{"compound": "Sb6 cluster on Rh(111)", "system": "unreacted with the surface", "method": "RPBE", "remark": "the same calculation in r2SCAN+rVV10 missed its lab check; a larger cell may hold a lower, longer shape", "energy difference between heaped or upright and flat-lying structures (former minus latter) [eV]": 4.35}
{"compound": "OH-terminated α-cristobalite SiO2(101) with 4.9 OH nm⁻² as single silanols", "system": "reaction O-SiH2(NMe2)* + NH3 → O-SiH2(NH2)* + HNMe2 (co-reactant's ligand exchange; following O-H* + SiH2(NMe2)2 → O-SiH2(NMe2)* + HNMe2; the grafted Si is bonded to one O of the surface), 1.63 nm² cell", "method": "transition-state theory on rev-vdW-DF2//r²SCAN+rVV10", "remark": "r2SCAN+rVV10 missed its lab check on barriers; a higher saddle may lie on the way", "base-10 log of the elementary-step rate constant, in s⁻¹, from the adsorbed initial state at 300 °C": 3.9, "base-10 log of the elementary-step rate constant, in s⁻¹, from the adsorbed initial state at 400 °C": 4.9}
{"compound": "a-InGaZnO4 cooled at a rate of 3 × 10¹² K/s", "system": "Ga atom (bonded to 5 O at 1.85 to 2.03 Å) (the higher in coupling of 2 such), defect-free, quenched sample 6", "method": "LAK on r²SCAN geometries", "remark": "such values missed their lab check; a learned potential made the glass; the sign means little, as η is near 1", "⁷¹Ga C_Q [MHz]": -16.3}
{"compound": "InAs(110) clean surface", "system": "reaction H2O → OH* + H* (dissociative adsorption), 1.57 nm² cell", "method": "r²SCAN+rVV10", "remark": "this method missed its lab check on barriers", "forward reaction barrier from the adsorbed state [eV]": 1.59, "ΔE‡ measured from the infinitely separated reactants [eV]": 0.71, "reverse barrier height Eb,rev [eV]": 0.51}
{"compound": "initially clean W(110) with 4.7 H atoms added per nm²", "system": "recoil ejection of WH from the surface, kick along the outward normal to the group WH as a whole with ligands that it shared with its neighbours, which has 10 W-W, 1 W-H and 2 H-W bonds to the surface and whose W lies 1.11 Å below the highest atom, 0.85 nm² cell at 0 K, one trajectory after a recoil of 11.4 eV", "method": "r²SCAN molecular dynamics", "PE gain (t = 164.76 fs) [eV]": 9.95, "PE gain (t = 217.18 fs) [eV]": 10.10, "PE gain (t = 277.25 fs) [eV]": 10.21}
{"compound": "4H-carborundum", "system": "Si_C–O_i center, 4H polytype, charge -2, on the C site with 4 Si at 1.88 to 1.90 Å, atom: C with 4 Si at 1.80 to 1.95 Å and 1 O at 2.33 Å, 2.3 Å from the defect", "method": "r²SCAN ΔSCF", "remark": "such values missed their lab check", "C 1s BE shift referenced to the same crystallographic site in the pristine host [eV]": -1.51, "C 1s XPS chemical shift vs. the mean of all carbon sites in the defect-free crystal [eV]": -1.49, "initial-state component of the carbon 1s XPS chemical shift, referenced to the same crystallographic site in the defect-free host [eV]": -1.46, "ΔEB(C 1s) due to final-state effects (vs. the same site in the pristine host) [eV]": -0.05}
{"compound": "aluminium antimonide (AlSb)", "space_group": "F-43m", "system": "K_i center", "method": "r²SCAN+rVV10 with HSE06 band edges + a hydrogenic model with r²SCAN's band mass", "remark": "a lower state may be missing; spin-orbit coupling matters here, and is left out", "(+1/0) defect level above the top of the valence band [eV]": 1.72, "(+1/0) defect level below the bottom of the conduction band [eV]": 0.03}
{"compound": "In-Ga-O in the amorphous phase (In:Ga at. ratio 1:5)", "system": "Ga atom (with a share of the trapped electrons; neighbours O at 1.84, 1.86 and 1.92 Å; nearest metal Ga at 2.42 Å; 2.21 Å from the defect) at an O vacancy (charge 0; the missing O was bonded to 3 Ga; nearest metals Ga at 1.7 Å, Ga at 2.2 Å, Ga at 2.2 Å, Ga at 3.4 Å and Ga at 3.5 Å)", "method": "LAK ΔSCF on r²SCAN geometries", "remark": "not checked against measurements; a learned potential made the glass; includes a lasting rearrangement of the glass", "Ga 2p BE shift vs. mean Ga BE of the defect-free film [eV]": -0.86}
{"compound": "In-Ga-O in the amorphous phase (In:Ga at. ratio 1:2)", "system": "Ga atom (with a share of the trapped electrons; neighbours O at 1.82, 1.96 and 2.01 Å; nearest metal In at 2.64 Å; 1.63 Å from the defect) at an O vacancy (charge 0; the missing O was bonded to 2 In and 1 Ga; nearest metals Ga at 1.6 Å, In at 1.7 Å, In at 2.7 Å, In at 2.9 Å and Ga at 3.4 Å)", "method": "r2SCAN", "remark": "a learned potential made the glass", "gain ΔNs in sphere-integrated s-state occupation, referenced to the same atom in the defect-free system": 0.12}
{"compound": "polar orthorhombic (Pca21) ZrO2 with V on 3.12% of the cation sites and N on 1.56% of the anion sites", "system": "stress-free, one quasi-random Zr31VO63N cell, single domain, axis 1 the long one and 3 along the polarization as counted from fluorite", "method": "r2SCAN", "remark": "not checked against measurements; functionals disagree widely", "33 component of the piezoelectric strain tensor d [pm/V]": -1.7, "d33,f with in-plane substrate clamping, along c [pm/V]": -4.11}
{"compound": "In-Zn-O in the amorphous phase (In:Zn at. ratio 5:1)", "system": "Zn atom (bonded to 4 O; 2.80 Å from the defect) at interstitial H (charge +1; as a hydroxyl; nearest metals Zn at 2.4 Å, In at 2.6 Å, In at 2.7 Å, In at 2.8 Å and Zn at 2.8 Å)", "method": "r2SCAN", "remark": "such values missed their lab check; a learned potential made the glass", "⁶⁷Zn NMR quadrupolar coupling parameter C_Q [MHz]": -21.6, "ηQ": 0.65}
{"compound": "amorphous Ga-Zn oxide (Ga:Zn = 1:2)", "system": "O atom (bonded to 1 Ga and 3 Zn; to 1 Ga and 2 Zn without the defect; 2.49 Å from the defect) at interstitial H (charge -1; as H on metal; nearest metals Zn at 1.7 Å, Ga at 1.7 Å, Ga at 2.7 Å, Zn at 2.8 Å and Zn at 3.1 Å)", "method": "r2SCAN", "remark": "not checked against measurements; a learned potential made the glass; usually not the lowest form at this charge; without the cell's charged background, about 0.2 eV higher per unit of positive charge; with the core hole its sign may differ", "initial-state O 1s core-level shift (CLS) from the mean O binding energy in the defect-free film [eV]": -0.21, "ΔEB(O 1s, initial state) with respect to the same site in the defect-free cell [eV]": 0.01}
{"compound": "m-hafnium dioxide", "system": "Ba_Hf–Ta_Hf center, charge -2, spin 1/2, about C1 symmetry, nucleus: Hf with 7 O at 2.04 to 2.24 Å, 4.02 Å from the atom with the most spin", "method": "r²SCAN on HSE06 geometries", "remark": "hardly checked against measurements for such a metal; the isotropic part lacks core polarization", "¹⁷⁷Hf isotropic hyperfine parameter a_iso [MHz]": 5.60, "¹⁷⁷Hf anisotropic hyperfine parameter b (A∥ = a + 2b) [MHz]": 0.45}
{"compound": "the aqueous cleavage of the Si-N bond of Si(NH2)(OH)2-NH2 (a cluster model of silicon nitride) by H3PO4 with H3O⁺", "system": "3 further explicit waters, etchant at 1 mol/L, its parts already together, associative path", "method": "PBE0-D3(BJ)/SMD//B3LYP-D4", "remark": "this method missed its lab check; the change with temperature is unreliable; ωB97M-V's Si-N barriers are far below those from measured etch rates", "common logarithm of the transition-state theory (TST) rate per bond per second with 1 molar pre-associated etchant at 80 °C": 8.0, "common logarithm of the transition-state theory (TST) rate per bond per second with 1 molar pre-associated etchant at 160 °C": 9.2}
{"compound": "TiSi2", "space_group": "Cmcm", "system": "Rh migration by the vacancy mechanism, on Ti's site, paired with a vacancy of Ti, axes a < c < b", "method": "r2SCAN", "remark": "not checked against measurements; activation energies built on it missed their lab check", "diffusion barrier along [100] [eV]": 4.18, "upper bound on the migration barrier within the (010) plane [eV]": 4.68, "upper bound on the barrier to 3D long-range migration, Em [eV]": 6.23, "highest saddle-point energy for solute jumps, relative to the most stable solute–vacancy pair [eV]": 4.18}
{"compound": "Sn substituting for In, with F added, near the a-HfO2/a-In2O3 interface", "system": "6.6 Å into the amorphous In2O3 from interface 1", "method": "HISS", "remark": "one site in one model; shallow levels aren't counted; the passivant doesn't stay bonded at the defect; includes a wider rearrangement of the stack", "stable charge state at the a-In2O3 VBM [e]": 2, "stable charge q with the Fermi energy at the amorphous In2O3 conduction-band edge [e]": 0.00}
{"compound": "dinickel silicide (Ni2Si)", "space_group": "Pnma", "system": "Co_Si center", "method": "r2SCAN", "remark": "not checked against measurements", "Co impurity formation energy, referenced to bulk Co and bulk Si [eV]": 1.70}
{"compound": "amorphous Ti60Al15N25 (a-Ti60Al15N25)", "system": "melt-quenched", "method": "PBEsol", "remark": "a learned potential made the glass", "DOS at the Fermi level [states/(eV atom)]": 0.73}
{"compound": "the first intermediate in the aqueous cleavage of the Sn-O bond of Sn(OH)3-OZn(OH)(H2O)2 (a cluster model of an oxide of In, Ga, Zn or Sn, such as IGZO or ITO) by oxalic acid", "system": "3 further explicit waters, etchant at 1 mol/L, a path on which the metal first binds the new group; at this point: with the bond whole and a new group other than water on the metal", "method": "ωB97M-V/SMD//B3LYP-D4", "Wiberg bond order between the central Sn and the leaving O": 0.50, "intrinsic atomic orbital (IAO) charge on the Sn center [e]": 1.95, "leaving O atom charge (IAO) [e]": -0.96}
{"compound": "a-In–Ga–Zn–O with cation ratio In:Ga:Zn = 2:1:1", "system": "O atom (bonded to 2 In and 2 Zn; 3.71 Å from the defect) at two interstitial H from a split H2 (charge 0; as one H on metal and a hydroxyl; the metals nearest to either H are In at 1.7 Å, Zn at 2.5 Å, Ga at 2.6 Å, In at 2.6 Å and Ga at 3.0 Å)", "method": "HSE06 on r²SCAN geometries", "remark": "such values missed their lab check; a learned potential made the glass; the structure isn't a minimum in HSE06; the sign means little, as η is near 1", "nuclear quadrupole coupling constant C_Q of ¹⁷O [MHz]": 3.66}
{"compound": "clean GaAs(110) surface", "system": "surface As atom (bonded to 3 Ga, and to Ga of the adsorbate; 0.1 Å below the adsorbate-free surface's top heavy atom) beside intact adsorbed GaMe3, coverage 0.74 per nm²", "method": "r²SCAN on r²SCAN+rVV10 geometries", "remark": "at best metastable, as a reacted form is lower", "net Bader charge of the arsenic atom in the ground state [e]": -0.71, "final-state Bader charge of As, including the core-hole charge [e]": -0.75}
{"compound": "Ta", "space_group": "Im-3m", "system": "P on Ta's site at the 1/2⟨111⟩ 71° mixed dislocation, Burgers vector 1/2⟨111⟩, line along ⟨111⟩, glide plane (110), one defect per 8.5 Å of line", "method": "RPBE on PBEsol geometries", "remark": "the same calculation in r2SCAN missed its lab check", "dislocation binding energy Eb (Eb > 0 means attraction) [eV]": 1.62}
{"compound": "AlP (F-43m) with C on 6.25% of the P sites (1.5×10²¹ cm⁻³)", "system": "periodic array of neutral dopants, at the undoped r2SCAN lattice, no spin-orbit coupling", "method": "r2SCAN", "remark": "the same calculation in HSE06 missed its lab check", "calculated shift in bandgap energy from the undoped to the doped crystal (host-like band edges) [eV]": -0.025}
{"compound": "zinc-blende aluminium arsenide", "space_group": "F-43m", "system": "C_As–Si_Al center, charge 0, C3v symmetry, local vibrational mode: the 5th highest of 5 found about its light atoms, in a phonon gap", "method": "r2SCAN", "remark": "further local modes may be missing", "kinetic energy distribution (KED) fraction for the Si atom in the defect": 0.22, "fraction of the mode's kinetic energy on an Al atom 2.09 Å from the defect's C (largest fraction among 3 such atoms)": 0.11, "KE(Al)/KE(mode) for Al at 2.09 Å from defect C (2nd highest ratio of 3 such atoms)": 0.11, "mode kinetic energy fraction on Al at 2.09 Å from the defect C atom (3rd highest value among 3 such neighbors)": 0.10, "kinetic energy distribution (KED) fraction for the C atom in the defect": 0.09, "fraction of the mode's kinetic energy on a nearby As atom (larger contribution of 2 such atoms)": 0.06}
{"compound": "Na interstitial in a-Ti38B25N37", "system": "relaxed from the largest voids, mean over sites", "method": "r2SCAN", "remark": "a learned potential made the glass", "Bader charge of Na at the transition state of the easiest hop [e]": 0.81, "atomic volume of Na from Bader analysis, saddle point of the easiest hop [Å^3]": 7.0, "Na magnetic moment at the saddle point of the easiest hop [μB]": 0, "dNN(Na) at the saddle point of the lowest-barrier hop [Å]": 2.17}
{"compound": "transition state for the gas-phase protolysis reaction SiBr3I + HI → SiBr2I2 + HBr", "system": "singlet path", "method": "ωB97X-D3(BJ)", "magnitude of ν_imag [cm-1]": 445, "length of the additional Br-I bond between the two reactants [Å]": 3.31, "Mayer bond order of the extra bromine–iodine bond connecting the two reactant fragments": 0.13, "q_Hirshfeld (first reactant fragment) [e]": 0.03}
{"compound": "Ga-Zn-O in the amorphous phase (Ga:Zn at. ratio 2:1)", "system": "O atom (neighbours Ga at 1.81 Å (which has 4 O), Ga at 1.86 Å (4 O), Zn at 1.99 Å (4 O)), defect-free, quenched sample 6", "method": "r2SCAN", "remark": "not checked against measurements; a learned potential made the glass", "initial-state O 1s core-level shift (CLS) from the mean O binding energy in the defect-free film [eV]": 0.11}
{"compound": "monoclinic ZrO2 (P21/c) alloyed with Ba and Mo at 3.12% and 3.12% of the metal sites, respectively", "system": "stress-free, one quasi-random Zr30BaMoO64 cell", "method": "r²SCAN+rVV10", "ECN of O": 3.3, "average first-shell bond length of O [Å]": 2.135}
{"compound": "Si–Ge bond oxidation by aqueous H2O2/HCl in the SiH(OH)2-GeH3 cluster model of SiGe", "system": "3 further explicit waters, etchant at 1 mol/L, its parts already together, multistep oxidation", "method": "LC-ωPBE-D3(BJ)/SMD//B3LYP-D4", "remark": "this method missed its lab check; the change with temperature is unreliable; ωB97M-V's barriers for Ge and SiGe are far above those from measured etch rates", "common logarithm of the transition-state theory (TST) rate per bond per second with 1 molar pre-associated etchant at 80 °C": -3.9}
{"compound": "cubic Y2O3", "space_group": "Ia-3", "system": "Hf on Y's site, on the Y site with 6 O neighbours at a mean 2.28 Å, net spin 1 μB at charge 0 and 0 μB at charge -1, in a metastable form at charge 0", "method": "HSE06", "remark": "a lower electronic state was found; the host also self-traps holes; such values missed their lab check", "emission FWHM at 0 K for hole capture in charge state -1 [eV]": 0.46}
{"compound": "reaction Ir(CH2CHCHCH2)(Cp)* → Ir(cyclo[CCHCHCHCH])(CH2CHCHCH2)* + H* on Ir(211) precovered with 7.7 O per nm²", "system": "1.82 nm² cell", "method": "harmonic transition-state theory on RPBE//rev-vdW-DF2", "remark": "may be too fast, as any rise to the separated fragments isn't counted", "log10 of the reactive sticking coefficient at 300 °C, neglecting site blocking by the layer": -23.2}
{"compound": "diamond-cubic germanium", "space_group": "Fd-3m", "system": "In_Ge–S_Ge center, at the measured lattice, charge 0, spin 1/2, about C3v symmetry, nucleus: In with 3 Ge at 2.56 Å and 1 S at 2.65 Å, part of the defect, 4.03 Å from the atom with the most spin", "method": "DD-PBE0 on HSE06 geometries", "remark": "the cell is far too small for this state; sensitive to the k-mesh; rough, as it's sensitive to the k-mesh; the isotropic part lacks core polarization", "indium-115 isotropic HFC constant [MHz]": 40.9, "¹¹⁵In anisotropic HF coupling A_aniso (A∥ = A_iso + 2A_aniso) [MHz]": 1.71}